formula  case  functional  remark  result
thermal W ALD on W(110) with WOCl4 as precursor and AlH3(N(CH3)3) as co-reactant  doses: 10 Pa for 2 s then 100 Pa for 10 s, with 5 s purges  a mean-field microkinetic model on optB88-vdW//rev-vdW-DF2 (worse than guessing on published processes)  this model missed its lab check; some by-products' volatility is assumed; saturation is unsure, as dense layers rebuild the surface; the cycles deposit an excess of the co-reactant's metal, off the film's composition, with solid AlN favoured; the co-reactant alone keeps depositing its own metal; the outcome rests on a by-product's vapour pressure, which is very unsure  net number of W atoms deposited per unit area per cycle at 200 °C 0.19 atoms/nm²
clean (100) surface of NiO  reaction NiCl2(CO)2* + 2 H* (on O) → Ni vacancy holding 2 H + NiCl2(CO)2(g) at a top Ni atom (originally bonded to 5 O), 1.38 nm² surface cell  r2SCAN+rVV10  not checked against measurements; a state may be metastable; another spin state is close in energy; electrons also move or pair  energy to desorb the etch product 2.55 eV